Q: What does r2SCAN+SOC give for LaZn4 [Cmcm] (r2SCAN structure, axes c < a < b)?
A: The ballistic conductance per area (across the (111) plane) is 0.451 ×10¹⁵ S/m².